tetragonal Ge1 Nb1 O6 Sc1 [P4₂nm] by DFT (r2SCAN) → m*_DOS (electrons) 1.7 m₀, effective density of states for electrons at T = 300 K 5.7e+19 per cm³, E_CB2 − E_CB1 0.81 eV, effective mass of a hole (m*h) 1.9 m₀, hole density-of-states effective mass 1.9 m₀, effective density of states in the valence band at 300 K 6.7e+19 per cm³
orthorhombic Np1 O6 Ta1 Tl1 [Imma] by DFT (r2SCAN) → m*_DOS (electrons) 4.0 m₀, effective density of states for electrons at T = 300 K 2e+20 per cm³, E(next same-spin CB) − E(lowest CB) 0.00 eV, hole density-of-states effective mass 31 m₀, effective density of states in the valence band at 300 K 4.3e+21 per cm³, energy offset ΔE to the next same-spin valence band 0.00 eV
cubic Au3 Nb1 Se4 [P4̄3m] by r²SCAN+rVV10 → m*_DOS (electrons) 0.23 m₀, effective density of states for electrons at T = 300 K 2.7e+18 per cm³, E_CB2 − E_CB1 1.13 eV, effective mass of a hole (m*h) 0.58 m₀, hole density-of-states effective mass 1.2 m₀, effective density of states in the valence band at 300 K 3.5e+19 per cm³
tetragonal Br2 Ca1 Cs1 I1 [I4/mcm] by r²SCAN+rVV10 → m*_DOS (electrons) 1.9 m₀, effective density of states for electrons at T = 300 K 6.8e+19 per cm³, E_CB2 − E_CB1 0.00 eV, effective mass of a hole (m*h) 2.5 m₀, hole density-of-states effective mass 5.0 m₀, effective density of states in the valence band at 300 K 2.8e+20 per cm³
tetragonal F8 Hf1 Li2 Sr1 [I4̄] by DFT (r2SCAN) → m*_DOS (electrons) 23 m₀, effective density of states for electrons at T = 300 K 2.7e+21 per cm³, E_CB2 − E_CB1 0.70 eV, effective mass of a hole (m*h) 26 m₀, hole density-of-states effective mass 32 m₀, effective density of states in the valence band at 300 K 4.5e+21 per cm³
orthorhombic Br5 Cl7 Sr6 [Amm2] by r²SCAN+rVV10 → m*_DOS (electrons) 0.43 m₀, effective density of states for electrons at T = 300 K 7e+18 per cm³, E_CB2 − E_CB1 0.40 eV, effective mass of a hole (m*h) 3.9 m₀, hole density-of-states effective mass 3.1 m₀, effective density of states in the valence band at 300 K 1.4e+20 per cm³
CaTi4(AsO4)6 [R-3] by DFT (r2SCAN) → m*_DOS (electrons) 13 m₀, effective density of states for electrons at T = 300 K 1.2e+21 per cm³, E_CB2 − E_CB1 0.00 eV, effective mass of a hole (m*h) 23 m₀, hole density-of-states effective mass 24 m₀, effective density of states in the valence band at 300 K 3e+21 per cm³
triclinic Br6 Cs1 Cu1 I1 [P1] by r²SCAN+rVV10 → m*_DOS (electrons) 9.9 m₀, effective density of states for electrons at T = 300 K 7.8e+20 per cm³, E(next same-spin CB) − E(lowest CB) 0.88 eV, effective mass of a hole (m*h) 6.7 m₀, hole density-of-states effective mass 7.3 m₀, effective density of states in the valence band at 300 K 5e+20 per cm³
trigonal F6 Hg3 O2 Sn1 [P3̄m1] by r²SCAN+rVV10 → m*_DOS (electrons) 0.63 m₀, effective density of states for electrons at T = 300 K 1.3e+19 per cm³, E_CB2 − E_CB1 4.02 eV, effective mass of a hole (m*h) 4.0 m₀, hole density-of-states effective mass 4.4 m₀, effective density of states in the valence band at 300 K 2.3e+20 per cm³
monoclinic Cs2 Pa1 S3 [C2/m] by r²SCAN+rVV10 → m*_DOS (electrons) 4.7 m₀, effective density of states for electrons at T = 300 K 2.6e+20 per cm³, E(next same-spin CB) − E(lowest CB) 0.10 eV, hole density-of-states effective mass 27 m₀, effective density of states in the valence band at 300 K 3.5e+21 per cm³, energy offset ΔE to the next same-spin valence band 1.95 eV
orthorhombic Cs3 O5 Re1 [Cmcm] by DFT (r2SCAN) → m*_DOS (electrons) 2.3 m₀, effective density of states for electrons at T = 300 K 8.5e+19 per cm³, E_CB2 − E_CB1 0.16 eV, effective mass of a hole (m*h) 28 m₀, hole density-of-states effective mass 22 m₀, effective density of states in the valence band at 300 K 2.7e+21 per cm³
monoclinic Ca3 Li2 O6 Pu1 [C2/m] by DFT (r2SCAN) → m*_DOS (electrons) 16 m₀, effective density of states for electrons at T = 300 K 1.5e+21 per cm³, E(next same-spin CB) − E(lowest CB) 0.48 eV, effective mass of a hole (m*h) 22 m₀, hole density-of-states effective mass 11 m₀, effective density of states in the valence band at 300 K 9.2e+20 per cm³
C8H10Cl2O4Pb2 [P21/c] by r²SCAN+rVV10 → m*_DOS (electrons) 2.9 m₀, effective density of states for electrons at T = 300 K 1.2e+20 per cm³, E_CB2 − E_CB1 0.06 eV, effective mass of a hole (m*h) 2.3 m₀, hole density-of-states effective mass 2.3 m₀, effective density of states in the valence band at 300 K 9e+19 per cm³
monoclinic Cs1 F6 Np1 Rb2 [C2/m] by DFT (r2SCAN) → m*_DOS (electrons) 0.34 m₀, effective density of states for electrons at T = 300 K 5.1e+18 per cm³, E(next same-spin CB) − E(lowest CB) 0.86 eV, energy separation to the opposite-spin conduction band minimum 0.09 eV, hole density-of-states effective mass 23 m₀, effective density of states in the valence band at 300 K 2.9e+21 per cm³
Fe2OBr2 [Fddd] by r²SCAN+U → m*_DOS (electrons) 2.6 m₀, effective density of states for electrons at T = 300 K 1e+20 per cm³, E(next same-spin CB) − E(lowest CB) 0.12 eV, effective mass of a hole (m*h) 1.7 m₀, hole density-of-states effective mass 2.5 m₀, effective density of states in the valence band at 300 K 9.8e+19 per cm³
BaFeF6 [I4/mmm] by r²SCAN+U → m*_DOS (electrons) 1.6 m₀, effective density of states for electrons at T = 300 K 4.9e+19 per cm³, energy separation to the opposite-spin conduction band minimum 2.01 eV, effective mass of a hole (m*h) 1.5 m₀, hole density-of-states effective mass 4.5 m₀, effective density of states in the valence band at 300 K 2.4e+20 per cm³